With HSE, we obtain for NaCdPuCl6 [P-31c] a theoretical minimum vertical gap between the valence and conduction bands of 3.71 eV. Calculations on KNiTiS3 [P21/m] with r²SCAN yield a distance between the nearest nickel and sulfur atoms of 2.25 angstrom, a distance between the nearest titanium and sulfur atoms of 2.39 angstrom and a distance between the nearest potassium and sulfur atoms of 3.13 angstrom. With r²SCAN, we obtain for Zn(NO3)2 [R-3] an electron DOS mass m_de of 7.3 m0, a N_C (300 K) of 4.9e+20 per cm³, an E_CB2 − E_CB1 of 0.00 eV, a hole mass of 5.8 m0, an effective hole mass for density of states calculations of 6.8 m0 and a VB effective density of states at 300 K of 4.5e+20 per cm³. Calculations on Y3NCl6 [P-1] with r²SCAN yield a hole effective mass at 10° from [1−10] of 3.1 m0, a hole effective mass at 6° from [111] of 9.6 m0 and a hole effective mass at 11° from [11−1] of 12 m0. Calculations on CuC4N2H4Cl2 [C2/m] with r2SCAN+rVV10 yield a band gap pressure coefficient of -31.5 meV/GPa, a theoretical volumetric deformation potential of the energy gap of 0.70 eV, a theoretical hydrostatic deformation potential of the lowest direct gap (dE/d ln V) of 0.55 eV, a slope of ln(magnetic moment) vs. ln(volume) of 0.13 and an incompressibility K of 22.2 GPa. With r²SCAN, we obtain for Ba2Ag4AuGa3 [P-4m2] a Ba 5p orbital occupancy per atom of 6.0, an occupied Ba 5p band centre relative to E_F of -13.74 eV, an Ag 4d orbital occupancy per atom of 9.8, an occupied Ag 4d band centre relative to E_F of -5.12 eV, an Au 5d orbital occupancy per atom of 9.8 and an occupied Au 5d band centre relative to E_F of -4.29 eV. Calculations on Cu(PF6)F [Imma] with r2SCAN+U yield a distance between the nearest phosphorus and fluorine atoms of 1.58 angstrom and a distance between the nearest copper and fluorine atoms of 1.84 angstrom. With r2SCAN shifted to the HSE06 gap, we obtain for TmAl3C3 [P63/mmc] (remark: 4f levels left out) a theoretical optical absorption onset relative to E_g of 1.24 eV, a direct absorption edge (α = 10 μm⁻¹) of 2.27 eV, a direct-transition absorption coefficient α(589 nm) of 5.7 per μm and an ideal PCE at 0.5 μm absorber thickness (direct transitions only) of 5.6 %.